Compound & Space group & System & Theory & Tensile surface stress averaged over directions [N/m] \\
\hline
VO2 & Pbca & (021) surface, ending in 2 O over 2 V & r2SCAN & 0.1 \\